Simulation summary

| formula | space group | case | functional | remark | result |
|---|---|---|---|---|---|
| TiN(111), with a full layer of O in the places of the next N, and H on one O in three versus amorphous Si3N4 with 4.3 NH2 and 4.3 NH per nm² | - | initial uptake of MoF6 with no inhibitor, P_prec = 10 Pa | transition-state theory on optB88-vdW//r²SCAN+rVV10 (no better than guessing on published processes) | r2SCAN+rVV10 missed its lab check on sticking probabilities; first steps on ideal surfaces, not a film's selectivity; one patch of a glass that a learned potential made; the slab has a lower form; this approach missed its lab check on selectivity | log10 of the uptake rate on oxidised TiN over that on Si₃N₄ at 250 °C 0.5; log10 of the uptake rate on oxidised TiN over that on Si₃N₄ at 400 °C 1.5 |
| amorphous Al₂O₃ with 7.2 OH/nm² | - | tris(dimethylamino)(methyl)silane adsorbed, 1.11 nm² periodic slab model | r²SCAN+rVV10 | one patch of a glass that a learned potential made; the slab has a lower form | closest N···Al contact, N of the molecule to Al of the surface 2.12 angstrom; closest N···H contact, N of the molecule to H of the surface 1.86 angstrom; maximum Si-N bond strain in the molecule on adsorption 6 %; adsorbate net charge from Bader analysis 0.05 e |
| hcp Hf (21-33) twin boundary | - | - | LAK + Landauer transport | the same calculation in r2SCAN missed its lab check | AR 2.29 fΩ m²; mean electron reflectivity 54.1 %; Landauer G/A 0.2368 ×10¹⁵ S/m² |
| Si0.5Ge0.5(100)-(2×1), with one H on each dimer atom | - | reaction Si-H* + AlMe3 → Si-AlMe2* + CH4 (ligand exchange on a hydrogen-ended surface), 1.22 nm² cell | rev-vdW-DF2//r²SCAN+rVV10 | not checked against measurements; one random arrangement of the alloy | ΔE_ads before reaction (negative if bound) -0.47 eV; net reaction energy including product desorption, from separated reactants to separated products -0.73 eV; reaction energy ΔE, separated reactants → adsorbed products (before desorption) -0.88 eV; desorption energy of the volatile product 0.16 eV |
| gas-phase reaction Zn(iPr)Cl → ZnHCl + propene | - | - | PBE0-D3(BJ) | not checked against measurements | reaction enthalpy change, ΔH_rxn (298 K) 98.6 kJ mol⁻¹; ΔS_rxn at 298 K and 1 bar 150 J/(mol K) |
| CH₂OH(ads) → HCHO(ads) + H(ads) on the Ru(10-11) surface | - | - | r²SCAN+rVV10//rev-vdW-DF2 | not checked against measurements | surface reaction energy ΔE, each adsorbate in its own cell -0.93 eV |
| amorphous In-Ga-Zn oxide (In:Ga:Zn = 1:3:2) | - | 24 Zn atoms, defect-free, quenched sample 4 | LAK on r²SCAN geometries | such values missed their lab check; a learned potential made the glass | overall mean magnitude of the ⁶⁷Zn NMR quadrupolar coupling C_Q 20.3 MHz; mean abs(C_Q) of ⁶⁷Zn (20 sites, Zn–O CN = 4) 20.6 MHz; mean abs(C_Q) of ⁶⁷Zn (4 sites, Zn–O CN = 5) 18.9 MHz |
| gaseous MoCp2(OH)2 | - | name: bis(cyclopentadienyl)dihydroxomolybdenum | ωB97M-V//ωB97X-D3(BJ) | a ground state's spin is unsure | contribution of molybdenum 4d atomic orbitals to the molecular orbital holding the excess electron in the rearranged anion 64 %; contribution of carbon 2p atomic orbitals to the molecular orbital holding the excess electron in the rearranged anion 18 %; contribution of oxygen 2p atomic orbitals to the molecular orbital holding the excess electron in the rearranged anion 15 %; excess-electron orbital RMS radius, rearranged anion 1.8 angstrom |
| gas-phase ion-pair formation e⁻ + Rh(iPr-amd)(CO) → Rh(CO)⁻ + iPr-amd⁺ (rearranged) + e⁻ | - | iPr-amd: N,N'-diisopropylacetamidinato | B2GP-PLYP-D3(BJ)//ωB97X-D3(BJ) | not checked against measurements | minimum energy thermochemically required for the reaction at 0 K 7.31 eV |
| zinc-blende GaAs | F-43m | Ir on Ga's site | r2SCAN | - | Ir–As nearest-neighbour bond length for charge -1 2.38 angstrom; off-centre displacement of the Ir atom at charge -1 0.16 angstrom |
| aqueous-phase Si–C scission by HF in the Si(CH₂SiH₃)₂F-CH₂SiH₃ cluster model of SiC or SiCO | - | 3 added explicit waters, c(etchant) = 1 mol/L, along the associative path | ωB97M-V/SMD//B3LYP-D4 | this method missed its lab check | ΔG‡ component at 25 °C from the electronic energy in vacuum 134.6 kJ mol⁻¹; contribution of implicit solvation to the free energy of activation at 25 °C -19.0 kJ mol⁻¹; ZPE correction to the activation free energy at 25 °C -1.2 kJ mol⁻¹; ΔH‡_thermal (25 °C, excl. ZPE) 0.5 kJ mol⁻¹; entropy correction (-TΔS) to the Gibbs activation energy at 25 °C 49.8 kJ mol⁻¹ |
| interstitial H in the near-interface region of the Al₂O₃/GaN(0001) system | - | interface 2: Al₂O₃ on the (000-1) N-terminated face of GaN, site 0.8 Å into the GaN, bonded to 1 N at q = +1, to 3 Al at q = -1 | r2SCAN | one site in one model; shallow levels aren't counted; its depth differs with its charge | most stable defect charge state with the Fermi energy at the valence-band maximum of GaN 1 e; stable charge state at the CBM of GaN -1 e |
| α-cristobalite SiO2(101) with 4.9 NH2 per nm² | - | C atom (in C9H24HfN3; bonded to 3 H and C; one of 3 alike) of the adsorbed product of the step N-H* + Hf(NEtMe)4 → N-Hf(NEtMe)3* + HNEtMe, coverage 0.61 per nm² | r²SCAN+rVV10 | one of several forms of this termination; the surface is metastable, as it has a lower form; the product may have lower forms | bond distance R(C–H) 1.09 angstrom; length of the C–C bond 1.52 angstrom; vertical distance above the highest heavy atom of the adsorbate-free surface 1.4 angstrom |
| pair of neutral Nb and W atoms in vacuum | - | classical trajectories on the repulsive branch of the lowest potential curve found, at the stated c.m. energy | scalar-relativistic CCSD(T) | not checked against measurements | transport cross section at 100 eV 4.64 Å²; transport cross section at 300 eV 3.18 Å²; transport cross section at 1000 eV 1.89 Å²; transport cross section at 3000 eV 1.06 Å² |
| Al3Ir | P63/mmc | randomly placed Al atoms on Ir sites, 6.2 per 100 lattice sites, or 25% of the Ir sites | PBEsol | the perfect host distorts too; the lattice partly rebuilt itself on relaxing; a cell changed shape, which a film might not allow | closest Ir···Ir contact 4.00 angstrom; shortest Ir–Al distance 2.43 angstrom; closest Al···Al contact 2.51 angstrom |
| t-phase (P42/nmc) HfO₂ with Y and Gd dopants on 6.25% and 6.25% of the cation sites and compensating vacancies on 3.12% of the O sublattice | - | relaxed lattice parameters and positions (zero stress), one Hf₂₈Y₂Gd₂O₆₂ SQS, no configurational averaging | r²SCAN+rVV10 | the tetragonal cell is distorted, and is tetragonal only on average | O effective coordination number 3.4; mean bond distance of O to its bonded neighbours 2.154 angstrom |